DFT results

DFT-PBE run on body-centered tetragonal indium finished: bulk modulus K = 35 GPa [measured: bulk modulus 41.1 GPa (tetragonal, 298 K)]